Simulation summary

When a Li substitutional on Si (Li_Si) in sinoite (disilicon dinitride oxide) is calculated with r²SCAN, the Li off-site displacement, q = +1 is 2.50 Å.